r²SCAN+U+rVV10 predicts that LiCr3Cl8 (lithium chromium chloride) (#166) has a log moment slope with log volume of 0.02 and a hydrostatic bulk modulus of 21.2 GPa.